CaCdNi5Zn5 [P3m1, trigonal] by MACE-MPA-0 (machine-learned potential) => formation energy -0.13 eV per atom
Ni4SiTi3 [Pm] by PET-OMat-S (machine-learned potential) => volume 13.0 Å³ per atom
HfSSe [C2/m, monoclinic], at 3 gigapascals by PBE+D3(BJ) => longest distance from Hf to its first shell of neighbours 2.641 Å, change in volume -6.706 %
IrCo7 [Fmmm, orthorhombic] by PET-OMat-S (machine-learned potential) => lowest optical phonon at the zone centre (negative if imaginary) 112.7 cm⁻¹